BaCaTiSnO6 (space group F-43m) | DFT-PBEsol (remark: doubtful: the cell and its end members may not have kept one structure) | energy of mixing from Ba2TiSnO6 and Ca2TiSnO6 in the Fm-3m structure 11.11 meV/atom